HSE run on ordered Cs0.5K0.5PtO2 (Pm, No. 6), Rb_Cs defect, substitution level 1/4 (remark: doubtful: the cells may differ in a second way, such as a distortion that only some of them made, so their differences needn't come from the stated change) finished: density of states within about 0.4 eV of the Fermi level = 0.271 states/eV per atom
HSE06+D3(BJ) run on Ta3ReS6Se2 (Cm, No. 8) finished: density of states within about 0.4 eV of the Fermi level = 0.278 states/eV per atom
r²SCAN run on CsNaCuP (P2_1/m, No. 11), Se_P defect, substitution level 1/8 finished: lattice constant a = 6.494 Å, lattice constant b = 5.277 Å, lattice constant c = 6.762 Å, mean distance from the doped site to its 2 nearest neighbours = 2.369 Å, change in volume per atom = 0.807 %
SevenNet-l3i5 (machine-learned potential) run on Zr2TaSi2 (P4/mbm, No. 127) finished: bulk modulus = 152 GPa
r²SCAN run on awaruite (Ni3Fe), Al_Ni defect, substitution level 1/24 (remark: doubtful) finished: net spin moment of the cell = 40.32 μB
HSE run on CsRbOsO4(100) surface (I-4, No. 82), slab thickness = 6.6 Å finished: theoretical smallest direct gap = 2.588 eV
r²SCAN run on Pt2NiGa (P4/mmm), Cu substituting for Pt, 1 in 16 finished: density of states within about 0.4 eV of the Fermi level = 0.753 states/eV per atom
r2SCAN+SOC run on Ti2InN MAX phase(11-20) surface, slab thickness = 4.6 Å (remark: doubtful: it includes the strain energy of another functional's geometry) finished: surface energy = 1.85 J/m2
PET-OMAD-S (machine-learned potential) run on cesium borohydride(001) surface (F-43m, No. 216), slab thickness = 10.8 Å finished: surface energy = 0.08 J/m2
GGA-PBEsol run on Fe4Co5Al3 (Imm2, No. 44) finished: density = 7.477 g/cm³, mean distance to the nearest neighbour = 2.423 Å, lattice constant a = 3.974 Å, lattice constant b = 11.93 Å, lattice constant c = 5.614 Å, mean distance from Fe to its 8 nearest neighbours = 2.432 Å
optB88-vdW run on Pd (Fm-3m), (111) surface, 17.9 Å film finished: surface energy = 1.65 J/m2; vs expt.: Pd (fcc, Fm-3m): mean surface energy = 2.1 J/m²
r2SCAN+SOC run on 1T-hafnium ditelluride (P-3m1, No. 164), Br_Te defect, substitution level 1/18 finished: density of states within about 0.4 eV of the Fermi level = 0.283 states/eV per atom
r²SCAN run on Hf3Zr3In (P6_3/m, No. 176), Ti_Zr defect, substitution level 1/12 finished: density of states within about 0.4 eV of the Fermi level = 0.947 states/eV per atom
GGA-PBEsol run on VMoC (Pca21) finished: density of states within about 0.4 eV of the Fermi level = 0.557 states/eV per atom
GGA-PBEsol run on Y2ScN3(010) surface (Immm, No. 71), slab thickness = 9.5 Å finished: ionization energy = 3.26 eV
r2SCAN+SOC run on Cu2GeSTe2 (Cm, No. 8), Cu_Ge^{0} defect, relative to the pure elements, supercell of 30 atoms (remark: doubtful: it includes the strain energy of another functional's geometry) finished: defect formation energy = 0.14 eV